Simulation summary

compound  method  remark  BDE at 0 K [eV]
gas-phase dissociation Mo(CO)2(PMe3) → Mo(CO)(PMe3) + CO  ωB97M-V//ωB97X-D3(BJ)  not checked against measurements; far from the other functionals  2.37
gas-phase fragmentation of Mg(SH) into atomic magnesium and SH  B2GP-PLYP-D3(BJ)//ωB97X-D3(BJ)  not checked against measurements  2.01